| Formula | Space group | Case | Functional | Remark | Result |
|---|---|---|---|---|---|
| Si_W point defect in suspended monolayer 2H-WSe₂ | - | - | dielectric-dependent range-separated hybrid r2SCAN | such values missed their lab check | trap level E_t − E_v (0/+) 0.34 eV; trap depth E_c − E_t (0/+) 2.24 eV; charge-state transition energy E(+1/0) on the absolute vacuum scale -5.43 eV; trap level E_t − E_v (-/0) 1.41 eV; trap depth E_c − E_t (-/0) 1.17 eV; charge-state transition energy E(0/-1) on the absolute vacuum scale -4.36 eV |
| fluorinated m-ZrO₂(-111) with 18.0 F/nm² | - | reaction Zr* + F* + SiH4(g) → ZrH* + SiH3F(g) at a top Zr atom (originally bonded to already come out onto the surface, 6.4 Å from its site, and has 6 F), surface: rebuilt, cell area: 1.33 nm² | r2SCAN+rVV10 | not checked against measurements; includes a rearrangement of the surface; the surface has many rebuilt forms, and lower ones may exist; the surface is metastable, as it has a lower form | reaction energy of ligand uptake 0.89 eV |
| the reaction BF3* → BF2* + F* on Rh(111) | - | - | optB88-vdW//rev-vdW-DF2 | not checked against measurements | ΔE of reaction with adsorbates at infinite separation 0.96 eV |
| unimolecular decomposition of SiHF₂Br(g) to SiHFBr(g) and F(g) | - | - | r2SCAN-D4//ωB97X-D3(BJ) | not checked against measurements | BDE at 0 K 6.59 eV |
| amorphous Al₂O₃ with 7.2×10¹⁴ OH/cm² | - | reaction O-H* + MoCl5 → O-MoCl4* + HCl at a full inhibitor layer of butyl(dimethylamino)dimethylsilane (bound by SiMe2(nBu)(NMe2) + H* → SiC6H15* + C2H7N; 2.7 per nm²), 10 Pa gas pressure, 1.11 nm² cell | transition-state theory on r2SCAN+rVV10 | not checked against measurements; a higher saddle may lie on the way; from a constrained structure, not a true saddle; one patch of a glass that a learned potential made; the slab has a lower form; with estimated vibrations | log10(net TOF / s⁻¹) at 250 °C, without competing reactions -26.1; log10(net TOF / s⁻¹) at 400 °C, without competing reactions -20.8; log10(net TOF / s⁻¹) at 550 °C, without competing reactions -17.4 |
| Si(001)-(2×1)-H surface | - | reaction H* + H* → H2(g) (recombinative desorption) with one atom from each of two neighbouring top atoms that aren't dimerised (GeH-H and GeH-H), surface cell area 2.36 nm² | HSE06-D3(BJ)//r2SCAN+rVV10 with a CCSD(T) cluster correction | not checked against measurements | E_rxn to fully separated products -0.07 eV; ΔE_rxn (adsorbed products, before desorption) -0.10 eV; energy needed to release the adsorbed product into the gas phase 0.03 eV |
| electron-attachment-induced cleavage of vapor-phase MoO₂H into neutral MoO₂ and the atomic hydrogen anion | - | - | r2SCAN-D4//ωB97X-D3(BJ) | not checked against measurements | E_th (thermochemical, 0 K) 2.33 eV |
| beta-Ga₂O₃ | C2/m | Ga-site Pt, most stable configuration of each charge state | hybrid DFT (HSE06) | not checked against measurements | ΔV_rel (q = -1, E_F = E_V) 9.3 Å³; relaxation volume (charge state -1, electron reservoir at the CBM) 1.9 Å³; formation energy shift per percent of tensile biaxial (001) strain, q = -1, at E_F = E_V -166 meV/%; dE_f/dε (uniaxial stress ∥ [100], tensile ε > 0, q = -1, E_F = E_VBM) 6 meV/% |